First-principles data

Task: estimate the GGA-PBEsol result for TaS (P63/mmc).
Answer: density of states within about 0.2 eV of the Fermi level 0.601 states/eV per atom and mean Fermi velocity 5.941 10⁵ m/s

Task: estimate the LDA (VWN) result for Ta4WHfC6 (P3m1, no. 156).
Answer: density of states within about 0.4 eV of the Fermi level 0.321 states/eV per atom

Q: What does GGA-PBEsol give for ScGa2AlO6 (R3, no. 146)?
A: The hole mass (harmonic mean over directions) is 2.173 m_e.

Q: What does MACE-MPA-0 (machine-learned potential) give for PbCdSSe (R3m) (-2% uniaxial strain along [0001])?
A: The energy relative to the unstrained cell is 1.614 meV/atom and the uniaxial stress, positive in tension is -1.015 GPa.